Simulation summary

* K2AcBiS4 (P2/m, monoclinic): PET-MAD-S 1.6 (machine-learned potential) (remark: without LO-TO splitting) highest phonon wavenumber at q = 0 (without LO–TO splitting) 235 1/cm